Calculated properties

With LAK on r2SCAN geometries, we obtain for a Zn atom (bonded to 4 O; 3.67 Å from the defect) at an O vacancy holding one H (charge -1; as H on metal; the missing O was bonded to 1 In, 1 Ga and 1 Zn; nearest metals Zn at 2.2 Å, Ga at 2.2 Å, In at 2.5 Å, Ga at 2.8 Å and Zn at 3.1 Å) in amorphous 1:4:1 indium-gallium-zinc oxide (remark: such values missed their lab check; a learned potential made the glass; it may ionize in a larger cell; metals trap two of the electrons, and in HSE06 such forms are almost never as stable as charge +1) a ⁶⁷Zn NMR quadrupolar coupling parameter C_Q of 24.3 MHz. Calculations on SiH2I2* → SiH2I* + I* on Co/Si-terminated CoSi(100) with 5.1 I per nm² already adsorbed (cell cross-section 1.17 nm^2) with RPBE//rev-vdW-DF2 (remark: it may split as it lands; the layer rearranges into a higher form than its reference, and a lower one may exist; the search may have missed a lower arrangement of the layer; only an estimate, as no saddle converged; the reactant is unbound in this method, so this means little) yield an energy barrier for the surface reaction from the adsorbed initial state of 2.65 eV. With harmonic transition-state theory on rev-vdW-DF2, we obtain for the reaction CH3CH2I* → C2H5* + I* on Ru(0001) precovered with 1.3 COD per nm² (1.59 nm² cell, cod: 1,5-cyclooctadiene) (remark: this method missed its lab check on clean surfaces' barriers; further bonds break past the saddle) a log₁₀ of the forward rate constant kf (s⁻¹) at 200 °C of 12.7, a log₁₀ of the forward rate constant kf (s⁻¹) at 300 °C of 12.7, a log₁₀ of the forward rate constant kf (s⁻¹) at 400 °C of 12.7 and a log10 of the reverse rate constant in s⁻¹ at 300 °C, per site at unit coverages of -0.9. Calculations on 4H-SiC (P63mc) with Cd on 2.78% of the C sites (1.3×10²¹ cm⁻³) (periodic array of neutral dopants, site beside 4 Si (hexagonal), at the undoped r2SCAN lattice, site symmetry 3m, no spin-orbit coupling) with DFT-r2SCAN (remark: not checked against measurements; another form is close in energy, and other methods may prefer it; one dopant per cell can't show mixed charge states) yield a number of delocalized host-band carriers per dopant atom of 0.00. With HSE06 on r2SCAN geometries, we obtain for a Ga atom (bonded to 4 O; 3.03 Å from the defect) at interstitial H (charge +1; as a hydroxyl; nearest metals Ga at 2.4 Å, Zn at 2.5 Å, Ga at 2.6 Å, Ga at 3.0 Å and Ga at 3.1 Å) in amorphous Ga-Zn oxide (Ga:Zn = 2:1) (remark: such values missed their lab check; a learned potential made the glass; the sign means little, as η is near 1) a C_Q(⁷¹Ga) of 13.1 MHz. Calculations on an In atom (with a share of the trapped electrons; neighbours O at 2.05, 2.19 and 2.27 Å; nearest metal In at 2.91 Å; 1.8 Å from the defect) at an O vacancy with one H 2.5 Å away (charge -1; as H on metal; the missing O was bonded to 2 In, 1 Ga and 1 Zn; the metals nearest to the vacant site are In at 1.8 Å, In at 1.9 Å, Ga at 2.3 Å, Zn at 2.5 Å and Zn at 3.7 Å) in amorphous In-Ga-Zn oxide (In:Ga:Zn = 1:3:2) with r2SCAN ΔSCF (remark: not checked against measurements; a learned potential made the glass; metals trap two of the electrons, and in HSE06 such forms are almost never as stable as charge +1; without the cell's charged background, about 0.2 eV higher per unit of positive charge) yield an In 3d BE shift vs. mean In BE of the defect-free film of -0.47 eV. With r2SCAN molecular dynamics, we obtain for the recoil ejection of AlCl from the surface of clean Al(111) surface after addition of 7.3 Cl/nm² (kick along the outward normal to the group fragment of 1 Al and 1 Cl as a whole with ligands that it shared with its neighbours, which has 8 Al-Al and 1 Cl-Al bonds to the surface and whose Al lies 5.72 Å below the highest atom, 0.83 nm² cell at 0 K, one trajectory after a recoil of 3.503 eV) a largest displacement in the slab (as the fragment of 1 Al and 1 Cl comes clear) of 0.76 Å. With DFT-r2SCAN, we obtain for the N dopant at the O site of amorphous Ga-Zn-O with cation ratio Ga:Zn = 1:1 (charge 0, with N bonded to Ga at 1.91 Å, Ga at 1.95 Å, Zn at 1.97 Å, Zn at 2.43 Å) (remark: a learned potential made the glass) a Bader charge of that N of -1.21 e. With optB88-vdW//rev-vdW-DF2, we obtain for formation of cyclo[C(CF3)CHC(CF3)OSiO]* and H* from cyclo[C(CF3)CHC(CF3)OSiHO]* on the Cu(111) facet (remark: the same calculation in rev-vdW-DF2 missed its lab check) an energy barrier for the surface reaction from the adsorbed initial state of 0.63 eV. Calculations on the gas-phase dissociative ionization e⁻ + Bi(NMe2)3 → Bi(NMe2)2 + NMe2⁺ (rearranged) + 2 e⁻ with B2GP-PLYP-D3(BJ)//ωB97X-D3(BJ) (remark: not checked against measurements) yield a thermodynamic threshold (T = 0 K) of 7.71 eV. With rev-vdW-DF2, we obtain for TaF* dissociation to Ta* + F* on F-precovered (8.6 nm⁻²) Al-terminated Al3Ta(110) (cell cross-section 1.4 nm^2) (remark: the barrier may be too high, as the path starts above the reactants' lowest state; the saddle has no imaginary mode on a rigid slab; the surface itself rearranges; the layer rearranges into a higher form than its reference, and a lower one may exist) a length of the breaking Ta-F bond in the transition state of 3.23 angstrom and a zero-point energy correction to the forward activation energy of -0.01 eV. With DFT-r2SCAN, we obtain for V_O defect in amorphous In-Al oxide, In/Al = 2/1 (Fermi level at the conduction band edge, relative to ½O2) (remark: a learned potential made the glass; not checked against measurements; some of its traps are shallow in r2SCAN, and may ionise in a larger cell) a std. dev. of formation energy over sites, q = 0 of 0.52 eV. Calculations on migration of the In interstitial in hafnon (hafnium silicate) (path: the lowest for long-range travel along one line, charge +1) with DFT-r2SCAN (remark: a rival form or path lies close; not checked against measurements) yield an Em(ΔV/V0 = -1.5%, hydrostatic strain) of 0.178 eV, an Em(ΔV/V0 = +1.5%, hydrostatic strain) of 0.179 eV, a migration energy at -2% biaxial strain in the (001) plane of 0.161 eV, a migration energy at +2% biaxial strain in the (001) plane of 0.178 eV, an activation energy for migration in the most favorable orientation, uniaxially stressed along [100] to -1% strain of 0.278 eV and an activation energy for migration in the most favorable orientation, uniaxially stressed along [100] to +1% strain of 0.293 eV. With r2SCAN with half a core hole, we obtain for an O atom (of a hydroxyl; neighbours Zn at 1.98 Å (which has 4 O), Zn at 2.00 Å (4 O), Zn at 2.09 Å (4 O); H at 1.022 Å; 1.02 Å from the defect) at interstitial H (charge +1; as a hydroxyl; nearest metals Zn at 2.3 Å, Zn at 2.3 Å, Zn at 2.7 Å, Zn at 2.7 Å and Ga at 2.8 Å) in amorphous 2:1:3 indium-gallium-zinc oxide (1 eV line broadening, absolute energy scale set by the measured peak of ZnO) (remark: not checked against measurements; a learned potential made the glass) an O K-edge absorption cross section at the 1st of 2 peaks of 1.06 Mb and a cross section at the 2nd of 2 maxima in the O K-edge NEXAFS of 1.26 Mb. With HISS, we obtain for H interstitial near the Al2O3–Si(001) interface (a-Al2O3, 0.8 Å from interface 2 (bottom Si(001) face against Al2O3), 1 O neighbours for q = +1, 1 Si neighbours for q = -1) (remark: one site in one model; one charge is only metastable; the defect moves or rebonds away from this site; the same calculation in HSE06 missed its lab check) a (+1/0) charge transition level above the Si VBM of 1.49 eV. With r2SCAN+rVV10, we obtain for the etch step (*Si)GeF3 + *Ge-F → *Si + *Ge + GeF4(g) (GeF4 leaving, with a neighbour's F; once the site has reacted with 2 F2) on F-terminated Si0.5Ge0.5(100)-(2×1) with one F per dimer atom (at the Ge that starts bonded to F at 1.70, F at 1.76, F at 1.76, F at 2.27 and Si at 2.37 Å, whose 2.37 Å bond breaks, 1.22 nm² cell) (remark: may include the relief of strain in an etched pit; one random arrangement of the alloy) a Δμ per cell along the outward normal (final minus initial surface, any gaseous product removed) of 0.29 e Å. With HISS, we obtain for N on O's site with added H near the interface of amorphous HfO2 on amorphous In3GaZn2O8 (0.5 Å into the amorphous In3GaZn2O8 from interface 1) (remark: one site in one model; includes a wider rearrangement of the stack; not checked against measurements) a binding energy of H relative to a free H atom (positive if bound), Fermi level at the CBM of amorphous In3GaZn2O8 of 4.05 eV. Calculations on an In_Al center in 2H-aluminum nitride (zero net charge) with PBEsol (partly with r2SCAN force constants) + T-matrix (remark: not checked against measurements) yield a lowest resonance frequency in phonon scattering from the phase shifts, including broad resonances of 3.8 THz. Calculations on As_Si–Cl_C in 4H-silicon carbide (global-minimum configuration found for each charge state) with DFT-r2SCAN (remark: not checked against measurements) yield a minimum principal component of the elastic dipole tensor, charge state +2, Fermi level at the valence band maximum (positive for expansion) of 14.9 eV, a second-largest principal value of the elastic dipole tensor Pij at q = +2 with the Fermi level at the valence band edge (positive sign for expansion) of 23.6 eV and a maximum principal elastic dipole, charge +2, EF − E_VBM = 0 (positive for expansion) of 26.8 eV. Calculations on Y on Zr's site in monoclinic ZrO2 [P21/c] (net spin 1 μB at charge 0 and 0 μB at charge -1) with HISS (remark: the same atoms are lower as another defect; from an extrapolated curve; such barriers missed their lab check, and real ones can be far lower) yield a Marcus barrier for electron capture in charge state 0 of 2.38 eV. With ωB97M-V//r2SCAN+rVV10, we obtain for the reaction WF5* → WF4* + F* (further dissociation; following WF6 → WF5* + F*; the grafted W is bonded to three O of the surface) on bare (0001) surface of α-Al2O3 (periodic surface cell, 1.37 nm²) (remark: not checked against measurements; a lower path may exist; the starting surface has a lower form) a forward activation energy of 0.08 eV, a reverse barrier height Eb,rev of 0.49 eV and a max(Ej − Ei) over all states i and later states j of the reaction path of 0.08 eV. With RPBE, we obtain for boundary diffusion of Al in fcc Rh along the Σ11 (113)[1-10] symmetric tilt boundary (remark: the same calculation in r2SCAN missed its lab check) a migration energy of the substitutional aluminum–rhodium vacancy complex along [1-10] of 0.82 eV, a migration energy of the substitutional aluminum–rhodium vacancy complex along [33-2] of 1.50 eV, a barrier to aluminum migration by an interstitial or interstitialcy mechanism along [1-10] of 1.81 eV and a barrier to aluminum migration by an interstitial or interstitialcy mechanism along [33-2] of 1.91 eV. With DFT-r2SCAN, we obtain for an ordered alloy with Te substituting for 1 of 16 W atoms in tungsten [Im-3m] (W15Te (Pm-3m), neutral cell, [100] uniaxial tension with lateral and shear stresses relaxed) a volumetric strain at a tensile strain of 15% of 4.3 %, a volumetric strain at a tensile strain of 16.2% of 4.4 % and a volumetric strain at a tensile strain of 17.5% of 4.4 %. With LAK on r2SCAN geometries, we obtain for Si3Ge (P-4m2) doped with vanadium to 7.5×10²⁰ cm⁻³ (6.25% of the germanium sites) (neutral dopants arranged periodically in an ordered alloy, fixed undoped r2SCAN cell, without spin-orbit interaction) (remark: not checked against measurements) a mean energy of the minority-spin V d level in the conduction band relative to the VBM of 1.66 eV, an E − EV at the bottom of the minority-spin V d conduction-band level of 0.86 eV, a top of the minority-spin V d-derived conduction-band states, measured from the valence band maximum of 2.73 eV, a fractional occupation of the conduction-band V d level in the minority spin channel of 0.0 % and a share on V of the minority-spin V d level in the conduction band of 53 %. With r2SCAN-D4//ωB97X-D3(BJ), we obtain for the gas-phase ligand exchange ZrF4 + SiH2Cl2 → ZrHF3 + SiHCl2F (remark: not checked against measurements) a H(TS) − ΣH(isolated starting reactants) at 298 K for step 1 of 2 on the singlet path of 62.8 kJ mol⁻¹. Calculations on migration of the Pt interstitial in CuAu-type In0.5Ga0.5As (an ordered alloy, path: the lowest for long-range travel, charge 0) with DFT-HSE06 (remark: a rival form or path lies close; not checked against measurements) yield a migration volume ΔVm = ∂Em/∂P of -1.4 Å^3, a strain derivative of the migration barrier for biaxial strain in the (001) plane (tensile positive) of 23 meV/%, a minimum strain derivative of the migration barrier over orientations, for tensile strain under uniaxial stress along [100] of the tetragonal cell of -20 meV/% and a largest (most positive) strain coefficient of the migration barrier over all orientations, uniaxial tension along tetragonal [100] of 43 meV/%. With RPBE ΔSCF on r2SCAN+rVV10 geometries, we obtain for a Sn atom (in C6H18N3Sn; bonded to 3 N, and to Ni of the surface) of reacted Sn(NMe2)4 (split into C6H18N3Sn (on Ni and Si) and C2H6N (on Si)) on clean NiSi(010) surface (indexed in Pnma with b as the shortest axis) (coverage 0.44 × 10¹⁴ cm⁻²) (remark: not checked against measurements; the thin slab distorts; the surface is metastable, as it has a lower form; other products may be lower) a core-level Sn 3d5/2 binding-energy shift (relative to Sn bonded to 4 N in gaseous Sn(NMe2)4, after adding the adsorbate-free surface's work function) of -0.77 eV. With HISS, we obtain for a Ti_Sn center in rutile tin dioxide [P4_2/mnm] (spin-polarized, total moment 1 μB at charge state +1 and 0 μB at charge state 0) (remark: such values missed their lab check) an accepting-mode phonon energy ħΩ for charge state +1, along the +1/0 configuration coordinate of 30 meV, a lattice relaxation energy in charge state 0, starting from the relaxed structure of charge state +1 of 1.46 eV, a Huang–Rhys factor in charge state 0, starting from the geometry of charge state +1 of 40, an accepting-mode phonon energy ħΩ for charge state 0, along the +1/0 configuration coordinate of 32 meV and a luminescence band width at 0 K for capture of an electron by the defect with charge +1 of 0.55 eV. Calculations on (0001)-oriented wurtzite Al0.67Sc0.33N between short-circuited tantalum-terminated TaN(111) electrodes (8 cation planes thick, ordered alloy with zigzag chains of the rarer cation, rock-salt TaN strained to fit the film, abrupt single-domain model, polarized from bottom to top, with one N vacancy in the outermost layer at the top interface, one per 55 Å², neutral cell) with RPBE on r2SCAN+rVV10 geometries (remark: not checked against measurements; the electrode is strained by up to 5.4%; an electrode reconstructed) yield an uncorrected E_form per vacancy with μ set by N2 at 0 K of 2.70 eV. With DFT-r2SCAN, we obtain for a Nb_Y center in YAl3N4 [Cm] (alloy with an ordered atomic arrangement) (remark: the spin is unsure) a no. of unpaired e⁻ (charge +2) of 0.0, a no. of unpaired e⁻ (charge +1) of 1 and a μ_Nb in the PAW sphere at defect charge state q = +1 of 0.62 μB. Calculations on S on Si's site next to S on Si's site in diamond cubic Si [Fd-3m] (net spin 1 μB at charge +1 and 0 μB at charge 0) with DFT-HSE06 (remark: depends on the cell's size; such energies were too low in their lab check) yield a vertical transition energy for radiative electron capture, initial charge state +1 of 0.09 eV, a vertical absorption energy for exciting an electron from the defect at charge 0 to the conduction band of 0.12 eV, a vertical photoluminescence energy for hole capture at charge 0 of 1.02 eV and a vertical photoionization energy for hole emission from charge state +1 of 1.04 eV. Calculations on an additional O atom in a-ZrB2 (averaged over supercells, most stable site in each) with DFT-r2SCAN (remark: a most stable site has a host atom moved to another place, and a lower one may have been missed; a learned potential made the glass) yield a dNN of O of 2.11 angstrom and a nearest-neighbour count of O of 4.3.